ZrAu2Ga (Fm-3m), (110) surface, 7.0 Å film by SevenNet-0 (machine-learned potential) -> E_surf 0.84 J/m2
Au2In3 (P63/mmc, hexagonal), (0001) slab, 6.6 Å thick film by r2SCAN -> E_surf 0.61 J/m2